Computed values

MACE-MPA-0 (machine-learned potential) gives NaCdI3 (R-3, rhombohedral) (remark: without LO-TO splitting) a highest phonon wavenumber at q = 0 (without LO–TO splitting) of 124 cm⁻¹.
PET-OMAD-S (machine-learned potential) gives Cu2CdSiSe2Te2 (Fmm2, orthorhombic) (remark: without LO-TO splitting) a highest phonon wavenumber at q = 0 (without LO–TO splitting) of 372 cm⁻¹.
PET-OMAD-S (machine-learned potential) predicts that Cu8Si (I4/mmm, tetragonal) (remark: without LO-TO splitting) has a highest phonon wavenumber at q = 0 (without LO–TO splitting) of 269 cm⁻¹.
BLYP predicts that ordered Mg0.25Zn0.75Se (P-4m2, tetragonal) (remark: without LO-TO splitting) has a highest phonon wavenumber at q = 0 (without LO–TO splitting) of 327 cm⁻¹.
PET-OMat-S (machine-learned potential) gives a nanosheet of WS2 (tungsten disulfide) (remark: without LO-TO splitting) a highest phonon wavenumber at q = 0 (without LO–TO splitting) of 425 cm⁻¹.
SevenNet-l3i5 (machine-learned potential) predicts that AuCuFe2O4 (P-6m2, hexagonal) (remark: without LO-TO splitting) has a highest phonon wavenumber at q = 0 (without LO–TO splitting) of 610 cm⁻¹.
PET-OMAD-S (machine-learned potential) predicts that CaY3Ga8 (R3m, rhombohedral) (remark: without LO-TO splitting) has a highest phonon wavenumber at q = 0 (without LO–TO splitting) of 235 cm⁻¹.
MACE-MPA-0 (machine-learned potential) gives Ti2Cr2C3 (R3m, rhombohedral) (remark: without LO-TO splitting) a highest phonon wavenumber at q = 0 (without LO–TO splitting) of 571 cm⁻¹.
MACE-MPA-0 (machine-learned potential) gives Zn3Bi2 (P-3m1, trigonal) (remark: without LO-TO splitting) a highest phonon wavenumber at q = 0 (without LO–TO splitting) of 130 cm⁻¹.
Stillinger-Weber (force field) predicts that Hg5STe4 (Imm2) (remark: without LO-TO splitting) has a highest phonon wavenumber at q = 0 (without LO–TO splitting) of 326 cm⁻¹.
DFT-PBEsol gives Cd3BiCl3 (Pm) (remark: without LO-TO splitting) a highest phonon wavenumber at q = 0 (without LO–TO splitting) of 254 cm⁻¹.
DFT-PBEsol predicts that HfGaS2 (R-3m, rhombohedral) (remark: without LO-TO splitting) has a highest phonon wavenumber at q = 0 (without LO–TO splitting) of 347 cm⁻¹.